DFT (r2SCAN) run on AlO(OH) (aluminium oxyhydroxide) (#43) finished: formation energy = -2.46 eV atom⁻¹ [lab value: AlO(OH) (boehmite, Cmcm): formation enthalpy = -983.57 kJ/mol (298 K)]
DFT (r2SCAN) run on LiAgZnF6 (P-31c) finished: formation energy = -2.09 eV atom⁻¹
r²SCAN+D4 run on BiCl₃ (bismuth chloride) (#62) finished: crystal lattice energy = 118.2 kJ mol⁻¹
DFT (r2SCAN) run on Ho₂NiPt₆ (#166) finished: density = 16.52 g/cm^3, formation energy with respect to competing phases = 67 meV atom⁻¹, total density of states (TDOS) at EF = 0.58 per eV per atom